Computed values

Task: estimate the r2SCAN+D3(BJ) result for ordered Hf$_{0.5}$Zr$_{0.5}$Cl$_4$ (space group P2).
Answer: average volume per atom 27 Å³/atom

Q: What does MACE-MPA-0 (machine-learned potential) give for ZrNbTa$_2$Ge$_2$ (space group P4mm)?
A: The average volume per atom is 18 Å³/atom.

Task: estimate the DFT (PBEsol) result for Hf$_5$NbRu$_6$ (space group Immm).
Answer: average volume per atom 16 Å³/atom

Q: What does Stillinger-Weber (force field) give for ordered Hg$_{0.4}$Zn$_{0.6}$Se$_{0.2}$S$_{0.4}$Te$_{0.4}$ (space group Cm)?
A: The average volume per atom is 26 Å³/atom.

Q: What does hybrid DFT (HSE06) give for Hf3ZrO8 (space group I-42m)?
A: The average volume per atom is 11 Å³/atom.

Task: estimate the rMS-RPBEl result for Zr$_6$RuSe$_2$ (space group P$\bar{6}$2m).
Answer: average volume per atom 20 Å³/atom

Q: What does DFT (r2SCAN) give for RuRh$_2$Co$_2$Al$_5$ (space group Cm)?
A: The average volume per atom is 12 Å³/atom.

Q: What does r2SCAN+rVV10 give for Sn$_4$Se$_3$SC$_4$N$_4$F$_4$ (space group Pm)?
A: The average volume per atom is 20 Å³/atom.

Q: What does MACE-MPA-0 (machine-learned potential) give for La$_3$Pd$_2$CuAl$_3$ (space group P$\bar{6}$2m)?
A: The average volume per atom is 22 Å³/atom.

Task: estimate the DFT (PBEsol) result for Nb$_2$AlMo (space group Fm$\bar{3}$m).
Answer: average volume per atom 16 Å³/atom

Q: What does DFT (r2SCAN) give for Ni$_3$In$_4$ (space group C2/m)?
A: The average volume per atom is 18 Å³/atom.

Q: What does hybrid DFT (HSE06) give for Nb4W5 (space group I4/mmm)?
A: The average volume per atom is 17 Å³/atom.